At the GGA-PBE level, a tin dopant on a gallium site (SnGa) in AlGaAs₂ [No. 31] (1 of 8 replaced) (remark: doubtful) shows a substitutional energy of 1.41 eV.